First-principles data

Within ωB97M-V//PBE0-D3(BJ), the gas-phase reaction Ru(CO)4(NCMe) → Ru(CO)3(NCMe) + CO (NCMe: acetonitrile) (remark: this method missed its lab check) is found to have a DH_298 (bond dissociation enthalpy) of 107.1 kJ mol⁻¹, a reaction free energy at 298 K and 1 bar of 58 kJ mol⁻¹, a reaction free energy at 500 K and 1 bar of 24 kJ mol⁻¹ and a reaction free energy at 700 K and 1 bar of -10 kJ mol⁻¹.

the gas-phase reaction ZrCpH3 → ZrCpH2 + H was studied in CCSD(T)//PBE0-D3(BJ) (remark: not checked against measurements), where its DH_298 (bond dissociation enthalpy) equals 309.9 kJ mol⁻¹.

Within r²SCAN-D4//PBE0-D3(BJ), the gas-phase reaction LuBr3 → LuBr2 + Br (remark: not checked against measurements) is found to have a DH_298 (bond dissociation enthalpy) of 446.7 kJ mol⁻¹.

the gas-phase reaction Be(NEtMe)2 → Be(NEtMe) + NEtMe was studied in ωB97M(2)//PBE0-D3(BJ) (remark: not checked against measurements), where its DH_298 (bond dissociation enthalpy) equals 428.8 kJ mol⁻¹.

the gas-phase reaction AgCl(NH3) → AgCl + NH3 was studied in CCSD(T)//PBE0-D3(BJ) (remark: not checked against measurements), where its DH_298 (bond dissociation enthalpy) equals 128.9 kJ mol⁻¹.

Within r²SCAN-D4//PBE0-D3(BJ), the gas-phase reaction Si(nPr)F3 → SiF3 + nPr is found to have a DH_298 (bond dissociation enthalpy) of 378.1 kJ mol⁻¹.

the gas-phase reaction Ba(MeCp)2 → Ba(MeCp) + MeCp was studied in CCSD(T)//PBE0-D3(BJ) (remark: not checked against measurements), where its DH_298 (bond dissociation enthalpy) equals 358.3 kJ mol⁻¹.

the gas-phase reaction Mo(EtCp)2H2 → Mo(EtCp)H2 + EtCp was studied in PBE0-D3(BJ) (remark: not checked against measurements; a ground state's spin is unsure), where its DH_298 (bond dissociation enthalpy) equals 474.9 kJ mol⁻¹ and its molar reaction entropy Δ_rS_m at 298 K and 1 bar equals 268 J/(mol K).